Calculated properties

With DFT (r2SCAN), we obtain for trigonal Sn2CdSeTe2 (P3m1, #156) (lattice parameters set to Sn2GeSeTe2 values) a mean distance to the nearest neighbour of 2.940 Å and a mean distance from the Cd site to its 6 nearest neighbours of 3.017 Å.
With DFT (PBEsol), we obtain for HfTa2Mo3C6 (Pm) (+1.8% shear strain between [001] and [010]) a mean distance to the nearest neighbour of 2.158 Å, a shortest distance from Ta to its first shell of neighbours of 2.161 Å and a longest distance from Ta to its first shell of neighbours of 2.240 Å.
With DFT (PBEsol), we obtain for rhombohedral Fe2O3 (R-3c, #167) ((0001) in-plane biaxial strain of -4.5%, no out-of-plane cell relaxation) a mean distance to the nearest neighbour of 1.810 Å, a shortest distance from Fe to its first shell of neighbours of 1.810 Å and a longest distance from Fe to its first shell of neighbours of 1.896 Å.
With DFT (PBE), we obtain for a 2D slab of WS2 (in-plane εxx = εyy = +2%) a mean distance to the nearest neighbour of 2.434 Å, a height between the outermost atoms of 3.099 Å, a shortest distance from S to its first shell of neighbours of 2.434 Å and a longest distance from S to its first shell of neighbours of 2.434 Å.
Calculations on trigonal CsAg3O2 (P-3m1, #164) with DFT (PBE) yield a mean distance to the nearest neighbour of 2.358 Å, a lattice constant a of 5.800 Å and a mean distance from the Ag site to its 2 nearest neighbours of 2.086 Å.
With DFT (PBEsol), we obtain for MgSO (R3m) (+1.6% biaxial strain in the (0001) plane, other dimensions held) a mean distance to the nearest neighbour of 1.896 Å, a shortest distance from O to its first shell of neighbours of 1.720 Å and a longest distance from O to its first shell of neighbours of 1.720 Å.
With DFT (PBEsol), we obtain for monoclinic Pt2SiGe3 (Cm, #8) (lattice parameters set to Sn2SiGe3 values) a mean distance to the nearest neighbour of 2.487 Å and a mean distance from the Pt site to its 4 nearest neighbours of 2.495 Å.
Calculations on monoclinic InCu7O4 (C2/m, #12) ((001) in-plane biaxial strain of +3.6%, no out-of-plane cell relaxation) with DFT (PBE) yield a mean distance to the nearest neighbour of 1.955 Å, a shortest distance from O to its first shell of neighbours of 1.866 Å and a longest distance from O to its first shell of neighbours of 1.930 Å.
With DFT (PBE), we obtain for PdFe (Pm-3m) (on the lattice of CoFe) a mean distance to the nearest neighbour of 2.462 Å and a mean distance from the Pd site to its 8 nearest neighbours of 2.462 Å.
Calculations on Mg2Zn2SSe3 (Pm) (on the lattice of Cd2Zn2SSe3) with DFT (r2SCAN) yield a mean distance to the nearest neighbour of 2.470 Å and a mean distance from the Mg site to its 4 nearest neighbours of 2.557 Å.
With DFT (PBEsol), we obtain for GaScO3 (Cm) (+1.8% shear strain between [001] and [010]) a mean distance to the nearest neighbour of 1.941 Å, a shortest distance from O to its first shell of neighbours of 1.862 Å and a longest distance from O to its first shell of neighbours of 2.161 Å.
Calculations on tetragonal ZrTiO4 (I-4m2, #119) ((001) in-plane biaxial strain of +2%, no out-of-plane cell relaxation) with DFT (PBE) yield a mean distance to the nearest neighbour of 2.021 Å, a shortest distance from Zr to its first shell of neighbours of 2.079 Å and a longest distance from Zr to its first shell of neighbours of 2.184 Å.